{"compound": "BBiGeO5", "space_group": "P3_1", "method": "r2SCAN", "V/N [Å^3/atom]": 12}